Crystal	Space group	Theory	Result
IrPdZn5	P4/mmm	r²SCAN	electrons per atom (filled shells, Ir 5d) 8.7; band centre from the Fermi level (filled shells, Ir 5d) -2.70 eV; electrons per atom (filled shells, Pd 4d) 9.7; band centre from the Fermi level (filled shells, Pd 4d) -3.18 eV; electrons per atom (filled shells, Zn 3d) 10; band centre from the Fermi level (filled shells, Zn 3d) -7.49 eV
Eu6UO12	R-3	r²SCAN	electrons per atom (filled shells, Eu 5d) 1.1; band centre from the valence band top (filled shells, Eu 5d) -3.01 eV; electrons per atom (filled shells, Eu 4f) 6.2; band centre from the valence band top (filled shells, Eu 4f) -0.99 eV; electrons per atom (filled shells, U 6d) 1.7; band centre from the valence band top (filled shells, U 6d) -4.18 eV
Sc2RhGe	P21/m	r²SCAN	electrons per atom (filled shells, Ge 4p) 3.3; band centre from the Fermi level (filled shells, Ge 4p) -2.77 eV
PdAuBi2	P-3m1	r²SCAN	electrons per atom (filled shells, Pd 4d) 9.3; band centre from the Fermi level (filled shells, Pd 4d) -3.13 eV; electrons per atom (filled shells, Au 5d) 9.7; band centre from the Fermi level (filled shells, Au 5d) -4.59 eV; electrons per atom (filled shells, Bi 6s) 1.9; band centre from the Fermi level (filled shells, Bi 6s) -10.94 eV